DFT results

With ωB97M-V//ωB97X-D3(BJ), we obtain for gaseous SiMeBr (name: bromo(methyl)silicon) (remark: not checked against measurements) a vertical ionization energy of 8.88 eV, an IP_ad of 8.48 eV, a vertical first electron affinity of 0.68 eV, an EA_adiab of 0.88 eV and a vertical detachment energy of the anion of 1.03 eV.
With rev-vdW-DF2, we obtain for SiCl2CH2CHCH2* → CH2CHCH2* + SiCl2* on Si-terminated RhSi(011) (MnP type, lattice parameters b < a < c) (remark: this method missed its lab check) an energy barrier for the surface reaction from the adsorbed initial state of 0.35 eV.
With RPBE ΔSCF on r²SCAN+rVV10 geometries, we obtain for a Si atom (in C4H11NSi; bonded to H and N, and to 2 Ru and Al of the surface) of reacted SiH3(NEt2) (split into C4H11NSi (on Al and Ru) and 2 × H (on Ru)) on clean RuAl(110) surface (1.00 nm⁻² coverage) (remark: its lab check passed, but had no case like this; other products may be lower) a Si 2p3/2 BE (vs. E_F, one-point calibration to experiment) of 99.34 eV.
Calculations on the gas-phase reaction [ZnCl(OEt)]2 → 2 ZnCl(OEt) with CCSD(T)//PBE0-D3(BJ) (remark: not checked against measurements) yield a dissociation enthalpy at 298 K of 206.3 kJ/mol.